Calculated properties

Task: estimate the PET-OMat-S (machine-learned potential) result for orthorhombic TiMnSi$_2$ (space group Pmn2$_1$).
Answer: atomic volume 13.2 Å3/atom

Q: What does PBE+D3 give for orthorhombic Cd$_2$SnZnO$_4$ (space group Pmm2) ([001] axis strained uniaxially by -1%)?
A: The calculated min. direct gap is 1.559 eV.

Q: What does GGA-PBEsol give for tetragonal LuNbO$_4$ (space group P$\bar{4}$m2) (under an applied pressure of 12 GPa) (remark: doubtful)?
A: The atomic volume is 10.3 Å3/atom.

Q: What does MACE-MPA-0 (machine-learned potential) give for trigonal HfV$_3$Nb$_2$N$_6$ (space group P3m1) (remark: without LO-TO splitting)?
A: The maximum zone-center phonon frequency (no LO-TO splitting) is 520 cm^-1.